Simulation summary

Compound	System	Method	Remark	log10(r_net / s⁻¹) per site at 250 °C, competing reactions neglected	log10(r_net / s⁻¹) per site at 400 °C, competing reactions neglected	log10(r_net / s⁻¹) per site at 550 °C, competing reactions neglected
amorphous SiO2 with 4.1 OH/nm²	reaction O-[C3H9Si]* + MoOF4 → O-MoOF3* + [C3H9Si]F at a full inhibitor layer of (dimethylamino)trimethylsilane (bound by SiMe3(NMe2) + H* → SiC3H9* + C2H7N; 2.8 per nm²), 1.45 nm² supercell, gas pressure 10 Pa	transition-state theory on optB88-vdW//r²SCAN+rVV10	not checked against measurements; an unconfirmed saddle; one patch of a glass that a learned potential made; the separated products may be too high; the slab has a lower form; with estimated vibrations	-7.3	-5.9	-4.9